| crystal | symmetry | functional | result | experiment |
|---|---|---|---|---|
| K2NiF4-type Ca2GeO4 | I4/mmm, no. 139 | HSE06 | computed least direct gap 5.70 eV; computed band gap with spin-orbit coupling 5.18 eV | - |
| BO | R-3m, no. 166 | HSE06 | computed least direct gap 5.08 eV | - |
| ScAlTeO6 | P42nm | r2SCAN+rVV10 | computed least direct gap 3.17 eV | - |
| Cs2Na2SnSi11As10P2 | Pm, no. 6 | HSE06 | computed least direct gap 1.96 eV | - |
| AlNbMoO6 | Cmmm | HSE06 | computed least direct gap 1.45 eV | - |
| RuAsP | Pmn21, no. 31 | HSE06 | computed least direct gap 1.68 eV; computed band gap with spin-orbit coupling 0.99 eV | RuAsP (phase not stated): optical gap = 0.8 eV (298 K, approximate, sintered powder, diffuse reflectance) |
| Mg2Be6Te3Se5 | P1, no. 1 | HSE06 | computed least direct gap 3.49 eV | - |
| InGaSeS | R3m, no. 160 | HSE06 | computed least direct gap 1.71 eV; computed band gap with spin-orbit coupling 1.70 eV | - |
| Mg15Te4Se11 | P21, no. 4 | r2SCAN | computed least direct gap 3.15 eV | - |
| reedmergnerite (NaSi3BO8) | - | HSE06 | computed least direct gap 7.39 eV | - |
| KCu2NbSe4 | Ama2 | HSE06 | computed least direct gap 2.25 eV; computed band gap with spin-orbit coupling 2.22 eV | - |
| ordered Cd0.25Zn0.75Te | I-42m, no. 121 | HSE06 | computed least direct gap 2.07 eV | - |